Task: estimate the SevenNet-0+D3(BJ) (machine-learned potential) result for SnGeO₄ in I4₁/a.
Answer: ΔHf -1.69 eV per atom

Q: What does DFT-r2SCAN give for Si₄SSe₇ in C2?
A: The ΔHf is -0.54 eV per atom.

Q: What does r2SCAN+D3(BJ) give for WZrHf₂O₈ in P4̄m2?
A: The ΔHf is -3.20 eV per atom.

Task: estimate the PET-OMat-S (machine-learned potential) result for NbTiCN in I4̄m2.
Answer: ΔHf -1.06 eV per atom

Q: What does MACE-MPA-0+D3(BJ) (machine-learned potential) give for a sheet of Hf₄Se₅S₃?
A: The ΔHf is -1.39 eV per atom.

Q: What does DFT-PBEsol give for YGdN₂ in P4/mmm?
A: The ΔHf is -1.82 eV per atom.

Task: estimate the DFT-PBEsol result for Zr₂N in P4₂/mnm.
Answer: ΔHf -1.41 eV per atom

Task: estimate the PET-MAD-S 1.6 (machine-learned potential) result for gallium selenide in P6₃/mmc.
Answer: ΔHf -0.30 eV per atom
Experiment gives GaSe (phase not stated) a formation enthalpy of -145 kJ/mol (single crystal, 298.15 K, combustion and synthesis calorimetry).

Q: What does LAK give for zinc-blende SiGe in F-43m (remark: doubtful: it includes the strain energy of another functional's geometry)?
A: The ΔHf is 0.04 eV per atom.

Q: What does MACE-MPA-0 (machine-learned potential) give for Al₂BaP₂ in P6₃/mmc?
A: The ΔHf is -0.66 eV per atom.